compound  system  functional  tungsten vacancy migration energy E_m (machine-learning interatomic potential) [eV]  W vacancy migration barrier for 3D diffusion (machine-learning potential) [eV]
cubic Laves phase HfW₂  ion: W, by: vacancy  the learned potential PET-MAD (on structures that it relaxed and DFT didn't)  1.32  1.32